- pristine GaAs (110) facet, surface Ga atom (bonded to 3 As, and to O of the adsorbate; 0.5 Å below the adsorbate-free surface's top heavy atom) beside intact adsorbed MeOH, adsorbate coverage of 0.74 per nm²: r2SCAN+rVV10 min. Ga-As bond distance 2.43 Å, longest Ga–As bond length 2.45 Å, r(Ga_surf–O_ads) 2.09 Å